{"formula": "Ti2Ni9Zn", "sg": "#123", "case": "neutral nickel antisite on the titanium site (Ni_Ti), 48-atom cell, μi = μi(pure element)", "xc": "PBEsol", "formation energy [eV]": 2.58}
{"formula": "BaZnGa", "sg": "#62", "case": "neutral gallium vacancy (V_Ga), 24-atom cell, μi = μi(pure element)", "xc": "PBEsol", "formation energy [eV]": 1.07}
{"formula": "H2MnAsO5", "sg": "#15", "case": "neutral oxygen vacancy (V_O) (next to 1 As and 1 Mn), 36-atom cell, μi = μi(pure element)", "xc": "r2SCAN", "remark": "not the ground state", "formation energy [eV]": 2.66}
{"formula": "CsScS2", "sg": "R-3m", "case": "neutral S vacancy, 28-atom cell, from the pure elements", "xc": "HSE06", "remark": "doubtful: it includes the strain energy of another functional's geometry", "formation energy [eV]": 4.70}
{"formula": "MgCd5HgTe7", "sg": "#1", "case": "neutral magnesium antisite on the cadmium site (Mg_Cd) (site 2 of 5), 28-atom cell, μi = μi(pure element)", "xc": "r2SCAN", "formation energy [eV]": -0.97}
{"formula": "Ga6AlN3P4", "sg": "#160", "case": "neutral phosphorus vacancy (V_P) (site 1 of 4), 42-atom cell, μi = μi(pure element)", "xc": "HSE06", "formation energy [eV]": 2.28}
{"formula": "BaMg4Ge3", "sg": "P4/mmm", "case": "neutral Ba interstitial, 32-atom cell, from the pure elements", "xc": "LDA", "remark": "doubtful: it includes the strain energy of another functional's geometry", "formation energy [eV]": 1.33}
{"formula": "RbKAgP", "sg": "#38", "case": "neutral phosphorus antisite on the silver site (P_Ag), 32-atom cell, μi = μi(pure element)", "xc": "r2SCAN+D3(BJ)-ATM", "formation energy [eV]": 0.72}
{"formula": "SiBiTe3", "case": "neutral Si vacancy in a sheet, 30-atom cell, from the pure elements", "xc": "LDA", "remark": "doubtful: it includes the strain energy of another functional's geometry", "formation energy [eV]": 2.04}
{"formula": "SnPt3S4Se4", "sg": "Cm", "case": "neutral Se vacancy (site 4 of 4), 36-atom cell, from the pure elements", "xc": "rVV10", "formation energy [eV]": 2.09}
{"formula": "PtPd3Se8", "sg": "#12", "case": "neutral palladium vacancy (V_Pd) (site 2 of 2), 36-atom cell, μi = μi(pure element)", "xc": "rVV10", "remark": "doubtful: the cell, or its vacuum, may be too small for this result", "formation energy [eV]": 1.82}
{"formula": "CaZnGe", "sg": "#157", "case": "neutral zinc antisite on the germanium site (Zn_Ge) (3-fold site), 27-atom cell, μi = μi(pure element)", "xc": "PET-OMAD-S (machine-learned potential)", "formation energy [eV]": 1.29}
{"formula": "CaCuPtGe2", "sg": "#119", "case": "neutral platinum antisite on the germanium site (Pt_Ge), 25-atom cell, μi = μi(pure element)", "xc": "optB88-vdW", "remark": "doubtful: it includes the strain energy of another functional's geometry", "formation energy [eV]": -0.03}
{"formula": "NbMo3S3Se5", "sg": "#8", "case": "neutral sulfur vacancy (V_S) (next to 3 Mo), 24-atom cell, μi = μi(pure element)", "xc": "r2SCAN+rVV10", "formation energy [eV]": 3.64}
{"formula": "KCr3O8", "sg": "#2", "case": "neutral chromium vacancy (V_Cr) (4-fold site), 36-atom cell, μi = μi(pure element)", "xc": "HSE06", "formation energy [eV]": 9.38}
{"formula": "MgScAlO4", "sg": "Imma", "case": "neutral Sc vacancy, 28-atom cell, from the pure elements", "xc": "SevenNet-l3i5 (machine-learned potential)", "formation energy [eV]": 12.09}